Simulation summary

Q: What does r2SCAN+rVV10//rev-vdW-DF2 give for the bond scission of adsorbed CH3 that gives CH2* and H* on rhodium (111) (remark: the same calculation in rev-vdW-DF2 missed its lab check; the slab's lower magnetic state isn't used)?
A: The activation barrier from the adsorbed reactant is 0.41 eV.

Q: What does r2SCAN+rVV10//rev-vdW-DF2 give for the reaction Nb(CH3NCH2)* → Nb* + CH3NCH2* on Si-terminated NbSi2(10-12) (remark: the same calculation in rev-vdW-DF2 missed its lab check; the surface itself rearranges)?
A: The activation barrier from the adsorbed reactant is 1.23 eV.

Q: What does optB88-vdW//rev-vdW-DF2 give for MoO2Br2(ads) → MoOBr2(ads) + O(ads) on Mo(110) at a NH precoverage of 7.1 nm⁻² (surface cell area 1.12 nm²) (remark: the same calculation in rev-vdW-DF2 missed its lab check on clean surfaces' barriers; the layer rearranges into a higher form than its reference, and a lower one may exist; the layer has a lower arrangement that the search missed; the search may have missed a lower arrangement of the layer)?
A: The activation barrier from the adsorbed reactant is 0.46 eV.

Task: estimate the RPBE//rev-vdW-DF2 result for the decomposition of chemisorbed or physisorbed CHOH to surface-bound COH and H on Al/Rh-terminated RhAl(110).
Answer: activation barrier from the adsorbed reactant 0.75 eV